Within PET-OMAD-S (machine-learned potential), W3TeO12 (Amm2, #38) (remark: without LO-TO splitting) is found to have a highest optical phonon frequency at Γ of 1035 cm-1.
Within optB88-vdW, TaWAs2 (Pmm2, #25) (remark: without LO-TO splitting) is found to have a highest optical phonon frequency at Γ of 263 cm-1.